Calculated properties

PBEsol gives Y₂MnCoPb₂ [P4̄m2] a DOS(E_F) of 0.748 states/eV per atom, an electron spin polarization in an energy window around E_F of 30.45 % and a largest local magnetic moment (spin contribution) of 3.348 μ_B. PBEsol predicts that Ta₄C₃N [Fmm2] (+1.12% shear strain between [100] and [010]) has a DOS(E_F) of 0.618 states/eV per atom, a strain energy E_s of 0.580 meV atom⁻¹ and a τ_shear of 1.489 GPa.